Simulation summary

r2SCAN+U run on Na2NpO4 in No. 55 finished: formation energy = -2.63 eV/atom; vs experimental value: formation enthalpy = -1763.8 kJ/mol (α, 298.15 K)
r2SCAN run on PrRhZn in No. 62 finished: plasma frequency = 2.92 eV, rms Fermi velocity = 3.76 ×10⁵ m/s, resistivity times mean free path = 23.6 ×10⁻¹⁶ Ω m², lowest plasma frequency = 2.22 eV, highest plasma frequency = 3.68 eV, resistivity times mean free path along best axis = 14.9 ×10⁻¹⁶ Ω m²
r2SCAN + SOC run on HgBeSe2 in Pna21 finished: r2SCAN gap with the coupling = 1.34 eV
r2SCAN+rVV10 run on SrBi2O(BO3)2 in No. 176 finished: mean electron effective mass = 2.40 m_e
r2SCAN+rVV10 run on TlAc2US6 in No. 146 finished: net magnetic moment = 0.00 μB/atom
r2SCAN+rVV10 run on CaGeSe2 in No. 31 finished: hole mass (along c) = 0.22 m_e, hole mass (along a) = 0.38 m_e, hole mass (along b) = 25 m_e
r2SCAN shifted to the HSE06 gap run on Li3Tb2SbS6 in No. 12 finished: refractive index at long wavelengths = 2.62, electronic permittivity = 6.87, refractive index at 589 nm = 2.85, birefringence at long wavelengths = 0.162, birefringence at 589 nm = 0.225, Abbe number = 8.6
r2SCAN run on Zr6AlTe2 in No. 189 finished: width of hyperbolic range = 0.00 eV, mean interband ε2 from 800 to 2500 nm = 39
r2SCAN run on Cm5Re2O12 in No. 12 finished: nearest neighbours (Re–O) = 1.96 Å, nearest neighbours (Cm–O) = 2.32 Å
r2SCAN run on CoRh3 in No. 194 finished: resistivity times mean free path along worst axis = 9.17 ×10⁻¹⁶ Ω m², spin polarisation of current = 2 %
r2SCAN run on ScZrCo2Al in No. 44 finished: elastic constant (C11) = 191 GPa, elastic constant (C12) = 82.6 GPa, elastic constant (C13) = 101 GPa, elastic constant (C22) = 260 GPa, elastic constant (C23) = 76.1 GPa, elastic constant (C33) = 190 GPa
r2SCAN run on Rh2Pt8Sn in No. 12 finished: net magnetic moment = 0.30 μB/atom